DFT results

Q: What does r²SCAN give for SiO2 in P42/mnm (rutile-type structure, in tension along [001], other stresses relaxed) (remark: past the first instability in r2SCAN)?
A: The d(Si–O) of the most stretched bond at tensile strain ε = 17.5% is 1.939 Å, the d(Si–O) of the most stretched bond at tensile strain ε = 20% is 1.967 Å, the d(Si–O) of the most stretched bond at tensile strain ε = 22.5% is 1.995 Å, the d(Si–O) of the most stretched bond at tensile strain ε = 25% is 2.024 Å, the d(Si–O) of the most stretched bond at tensile strain ε = 27.5% is 2.054 Å and the d(Si–O) of the most stretched bond at tensile strain ε = 30% is 2.084 Å.